amorphous SiO2 with 4.1 OH per nm², band of the bend of OH bonded to Si (the higher in wavenumber of 2 such; one mode per cell) at the reacting site before the step O-H* + HfCl4 → O-HfCl3* + HCl, 1.5 nm² cell
functional: rev-vdW-DF2
remark: such values missed their lab check in r2SCAN+rVV10; one small patch, and a learned potential made the glass
harmonic frequency: 1076 cm^-1

hexagonal La2O3 in P-3m1, Si on La's site, charge -1, Cs symmetry, local vibrational mode: the highest of 2, mainly a stretch of O-Si
functional: DFT-r2SCAN
remark: its lab check passed, but had no case like this; the structure may be metastable in r2SCAN
harmonic vibrational frequency: 672 cm^-1
wavenumber ν̃ in the harmonic approximation (Si-30 replacing Si-28 on the defect's Si site): 666 cm^-1
harmonic wavenumber after ¹⁶O → ¹⁸O isotopic substitution of one oxygen atom 1.73 Å from the defect's silicon: 650 cm^-1

HfO2 in Pca21, C on O's site next to C on O's site, charge +4, at a 4-fold site of O, C1 symmetry, local vibrational mode: the 2nd highest of 4
functional: PBEsol at r²SCAN's lattice
remark: its lab check passed, but had no case like this
harmonic vibrational frequency: 1091 cm^-1

bare Ir(111), band of the Ir-C stretch of CH2 bonded to C and Ir (2 modes per cell) at the reacting site after the step ZnEt* → Zn* + Et* (earlier: ZnEt2 dissociates at its bond to Et), 1.0 nm² cell
functional: rev-vdW-DF2
remark: such values missed their lab check in r2SCAN+rVV10; the product may have lower forms
intensity-weighted ⟨ν̃_harm⟩: 463 cm^-1

HZO in Pc, silicon–nitrogen defect pair (SiHf–NO), polar orthorhombic phase, Hf and Zr in alternate (001) planes, charge +3, at a 3-fold site of O, C1 symmetry, local vibrational mode: the 2nd highest of 2
functional: HSE06 at r²SCAN's lattice
remark: its lab check passed, but had no case like this
harmonic vibrational frequency: 864 cm^-1

theta-aluminum oxide, hydrogen–gallium defect pair (H_{i}–Ga_{Al}), charge +1, C1 symmetry, local vibrational mode: the 3rd highest of 3, a bend or wag of H across its bonds to O and O
functional: RPBE at r²SCAN's lattice
harmonic mode frequency ω (100-site supercell, Brillouin zone sampled at one point): 1394 cm^-1

amorphous InGaZnO4 with 6.9 OH per nm², band of the O-H stretch of hydrogen-bonded OH bonded to Ga and In (one mode per cell) at the reacting site after the step O-H* + HfCl4 → O-HfCl3* + HCl, 1.2 nm² cell
functional: rev-vdW-DF2
remark: such values missed their lab check in r2SCAN+rVV10; one small patch, and a learned potential made the glass; the product may have lower forms
harmonic frequency: 3084 cm^-1

bare Si(001) slab with the (2×1) reconstruction, band of the antisymmetric Si-C stretch of C bonded to B and three Si (one mode per cell) at the reacting site after the step BH3(g) → BH2* + H* (at the two atoms of one dimer (bare Si and bare C)), slab model with a cell area of 2.4 nm²
functional: r²SCAN+rVV10
remark: the product may have lower forms; less sure, as it couples to atoms that were held
harmonic frequency: 513 cm^-1
harmonic freq. (deuterated, H → D): 485 cm^-1

cuprite copper(I) oxide, hydrogen–vacancy defect pair (H_{i}–V_{O}), charge -1, C2v symmetry, local vibrational mode: the 2nd highest of 2
functional: HSE06 at r²SCAN's lattice
harmonic mode frequency ω (72-site supercell, Brillouin zone sampled at one point): 1094 cm^-1

β-silicon carbide, carbon self-interstitial (C_{i}), 3C polytype, charge +2, D2d symmetry, local vibrational mode: the 2nd highest of 2, an asymmetric Si-C-Si stretch, degenerate, in a phonon gap
functional: PBEsol at r²SCAN's lattice
remark: its lab check passed, but had no case like this
harmonic vibrational frequency: 705 cm^-1

wurtzite GaN in P63mc, B on Ga's site next to interstitial N, charge +2, Cs symmetry, local vibrational mode: the 5th highest of 11, mostly of atoms other than the defect's N and B
functional: DFT-r2SCAN
harmonic vibrational frequency: 803 cm^-1
harmonic wavenumber ν̃ after ¹¹B → ¹⁰B isotope substitution of the defect boron atom: 805 cm^-1

Ru(0001) (clean), band of the antisymmetric W-F stretch of F bonded to W (one mode per cell) at the reacting site after the step WF5* → WF4* + F* (earlier: WF6 dissociates at its bond to F), slab model with a cell area of 1.0 nm²
functional: r²SCAN+rVV10
remark: such values missed their lab check in r2SCAN+rVV10; the product may have lower forms
harmonic frequency: 671 cm^-1